Calculations on Ga2STe2 [Imm2] with LDA yield an effective mass of electrons of 0.29 mₑ.
Calculations on CsNbS<sub>2</sub> [No. 187] with HSE06 yield a mean atomic volume of 22 Å3/atom.
Calculations on PbH3Br [Cmc21] with LDA yield an ε(0) of 14.
With r2SCAN+D3(BJ), we obtain for C<sub>22</sub>H<sub>17</sub>N [No. 5] (at p = 1 GPa) a calculated bandgap energy of 2.9 eV.
With SCAN+rVV10, we obtain for Co<sub>2</sub>Ag<sub>3</sub>Ir<sub>3</sub> [No. 38] (keeping the Co<sub>2</sub>Ag<sub>3</sub>Cu<sub>3</sub> lattice) a mean density of states in a window of roughly ±0.2 eV centred on E<sub>F</sub> of 0.813 states/eV per atom, a spin polarization near E<sub>F</sub> of -4.71 % and a largest on-site spin moment of 1.958 Bohr magnetons.
Calculations on Ga<sub>2</sub>AlB<sub>2</sub>As<sub>5</sub> [No. 44] with r2SCAN yield an effective mass of electrons of 0.35 mₑ.
Calculations on InGaAl₂N₃P [Imm2, #44] with HSE06 (remark: doubtful: it includes the strain energy of another functional's geometry) yield an energy difference ΔE with respect to the Cm ordered configuration of 7.164 meV per atom.
Calculations on TiMnTe<sub>4</sub> [No. 12] (at p = 8 GPa) with r2SCAN+rVV10 yield a mean atomic volume of 23 Å3/atom.
Calculations on Sr2HfSnO6 [P4/mmm] with PBEsol yield a calculated minimum direct band gap of 3.057 eV.
With HSE06, we obtain for NbMoAuAl<sub>5</sub> [No. 25] a calculated bandgap energy of 0.0 eV.
With r2SCAN, we obtain for ordered Na<sub>0.25</sub>Li<sub>0.75</sub>O [No. 2] (P-1 chemical order, 44% hetero-pairs) (remark: doubtful: the cells may differ in a second way, such as a distortion that only some of them made, so their differences needn't come from the stated change) an energy difference ΔE with respect to the Cm ordered configuration of -21.64 meV per atom.
Calculations on WAlS<sub>4</sub> [No. 65] with HSE06 (remark: doubtful: it includes the strain energy of another functional's geometry) yield a ΔH<sub>f</sub> of -0.5 eV atom⁻¹.
Calculations on SrPbPBr [No. 25] with HISS yield a calculated bandgap energy of 0.9 eV.
With LDA, we obtain for Lu<sub>2</sub>Si<sub>2</sub>O<sub>7</sub> [No. 12] (at p = 3 GPa) an effective mass of electrons of 0.48 mₑ.
Calculations on Sn<sub>3</sub>SeTe<sub>2</sub> [No. 15] with PET-OMAD-S (machine-learned potential) yield a ΔH<sub>f</sub> of -0.3 eV atom⁻¹.
With HSE06, we obtain for TaNbPt8 [Cmmm] a mean atomic volume of 16 Å3/atom.
Calculations on Mn2CuCd [F-43m] with RPA@PBEsol (remark: doubtful: it includes the strain energy of another functional's geometry) yield a ΔH<sub>f</sub> of 0.1 eV atom⁻¹.
Calculations on Co2Ag2CuIr [C2/m] with PET-OMat-S (machine-learned potential) yield an incompressibility of 140 GPa.
Calculations on Na5PO4Te [P4/nmm] with r2SCAN yield a ΔH<sub>f</sub> of -2.0 eV atom⁻¹.
With HSE06+BSE, we obtain for Li2TeCl6 [P-31m] (+4.5% uniaxial strain along [1-100]) an electron–hole binding energy of the lowest direct excitonic state of 0.701 eV, an excitation energy of the lowest-lying bright excitonic state of 2.790 eV and a n at 589 nm including e–h interaction of 2.242.
Calculations on Na<sub>2</sub>SrBe<sub>2</sub>F<sub>8</sub> [No. 166] (shear strain of +2.4% between the [11-20] and [1-100] directions) with r2SCAN (remark: doubtful) yield an orientationally averaged effective hole mass (harmonic average) of 4.959 mₑ.
With PBEsol+DMFT, we obtain for L12 NbIr<sub>3</sub> a largest lasting magnetic moment of any d shell in the paramagnetic regime of 0.026 Bohr magnetons, a maximum equal-time d-shell moment of 1.691 Bohr magnetons and a quasiparticle mass renormalisation of 1.011.
With PBEsol+DMFT, we obtain for MoO2 [Fm-3m] a largest lasting magnetic moment of any d shell in the paramagnetic regime of 1.876 Bohr magnetons and a maximum equal-time d-shell moment of 2.199 Bohr magnetons.
With optB88-vdW, we obtain for ordered Sn<sub>0.25</sub>Ge<sub>0.75</sub> [No. 160] (at p = 1 GPa) a mean density of states in a window of roughly ±0.2 eV centred on E<sub>F</sub> of 0.051 states/eV per atom.